First-principles data

compound  space group  system  method  result
TiSb<sub>2</sub>  I4/mcm  -  r²SCAN+D4  density 7.53 g/cm³; energy above competing phases -47 meV/atom; states at Fermi level 0.18 per eV per atom
La<sub>2</sub>O<sub>3</sub>  Pbcn  (100) slab  r2SCAN meta-GGA  surface energy 0.80 J/m2
Mn<sub>2</sub>IrO<sub>6</sub>  P321  -  r²SCAN+U  formation energy -1.51 eV/atom
CrIr<sub>2</sub>O<sub>7</sub>  C2/c  -  r²SCAN+rVV10  largest atomic moment 1.96 μB; magnetisation 0.24 T; size of the spin polarisation at Fermi level 34 %; lead of parallel spins over the best other order 31 meV per magnetic atom
RuO<sub>3</sub>  P2<sub>1</sub>2<sub>1</sub>2  -  r²SCAN+rVV10  magnetic moment 0.00 μB/atom
ScRh<sub>3</sub>O<sub>6</sub>  Pc  spin-unpolarized  r2SCAN meta-GGA  formation energy -1.61 eV/atom
KV<sub>3</sub>Si<sub>6</sub>O<sub>17</sub>  Cc  -  r²SCAN+U+rVV10  formation energy -2.85 eV/atom
Ni<sub>2</sub>Al<sub>6</sub>O<sub>11</sub>  P-3  -  r²SCAN+U  formation energy -2.90 eV/atom